| Crystal | System | Functional | Result |
|---|---|---|---|
| F substituting for one Mo atom at a depth of 5.0 Å in Si-terminated tetragonal MoSi2(112) | F moves off-site on relaxation | rev-vdW-DF2 | h_F above the clean-surface top atomic plane -5.54 angstrom; off-centre displacement of the fluorine atom 1.13 angstrom; minimum F–Si interatomic distance 1.73 angstrom; partial charge on F from Bader analysis -0.95 e; maximum displacement of the host atoms 0.21 angstrom |
| interstitial F atom beneath the CoSi2(111) surface with Si termination | most stable subsurface site at depths of 2.58 to 5.16 Å, 2.0 F per nm² | rev-vdW-DF2 | h_F above the clean-surface top atomic plane -3.66 angstrom; minimum F–Si interatomic distance 1.83 angstrom; minimum F–Co interatomic distance 1.95 angstrom; partial charge on F from Bader analysis -0.95 e |